Calculated properties

When interstitial H in Ti2Ir2BiAs (space group Pm) is calculated with HSE06, the (+/−) thermodynamic transition level above the valence band edge is 1.02 eV and the (+/−) thermodynamic transition level below the conduction band edge is 0.22 eV. When Y_Cu in monoclinic CuYTeS (space group P21/c) is calculated with HSE06 (remark: further charges may be stable), the (2+/+) thermodynamic transition level above the valence band edge is 1.10 eV, the (2+/+) thermodynamic transition level below the conduction band edge is 0.04 eV, the (+/0) thermodynamic transition level above the valence band edge is 1.13 eV and the (+/0) thermodynamic transition level below the conduction band edge is 0.00 eV. We ran r²SCAN with HSE06 band edges on N on O's site in HfZr3O8 (space group P1) (site 1a at 0.34 0.36 0.4) (remark: further charges may be stable) and found that its (3+/2+) thermodynamic transition level above the valence band edge is 1.48 eV, its (3+/2+) thermodynamic transition level below the conduction band edge is 4.06 eV, its (2+/+) thermodynamic transition level above the valence band edge is 1.64 eV, its (2+/+) thermodynamic transition level below the conduction band edge is 3.90 eV, its (+/0) thermodynamic transition level above the valence band edge is 1.67 eV and its (+/0) thermodynamic transition level below the conduction band edge is 3.87 eV. We ran HSE06 on Pr_Hg in tetragonal CdHgTe2 (space group P-4m2) (remark: 4f levels left out) and found that its (+/0) thermodynamic transition level above the valence band edge is 0.72 eV and its (+/0) thermodynamic transition level below the conduction band edge is 0.00 eV. When N_S in hexagonal Ga2S3 (on the 6a site, fractional coordinates 0.0, 0.35, 0.87) is calculated with r²SCAN with HSE06 band edges (remark: further charges may be stable), the (0/−) thermodynamic transition level above the valence band edge is 0.63 eV and the (0/−) thermodynamic transition level below the conduction band edge is 2.29 eV. When v_Cu in tetragonal Ga3CuAs2Te2 (space group P-4m2) is calculated with r²SCAN+rVV10 with HSE06 band edges, the (0/−) thermodynamic transition level above the valence band edge is 0.04 eV and the (0/−) thermodynamic transition level below the conduction band edge is 0.90 eV. When the vanadium self-interstitial in orthorhombic VMg2N3 (space group Cmc21) is calculated with r²SCAN with HSE06 band edges (remark: further charges may be stable), the (4+/3+) thermodynamic transition level above the valence band edge is 0.63 eV, the (4+/3+) thermodynamic transition level below the conduction band edge is 2.43 eV, the (3+/2+) thermodynamic transition level above the valence band edge is 1.31 eV, the (3+/2+) thermodynamic transition level below the conduction band edge is 1.74 eV, the (2+/+) thermodynamic transition level above the valence band edge is 1.74 eV and the (2+/+) thermodynamic transition level below the conduction band edge is 1.31 eV. We ran HSE06 on Sb_i in orthorhombic Sb2O3 (space group Pccn) and found that its (3+/+) thermodynamic transition level above the valence band edge is 1.95 eV, its (3+/+) thermodynamic transition level below the conduction band edge is 1.24 eV, its (+/3−) thermodynamic transition level above the valence band edge is 2.16 eV and its (+/3−) thermodynamic transition level below the conduction band edge is 1.03 eV.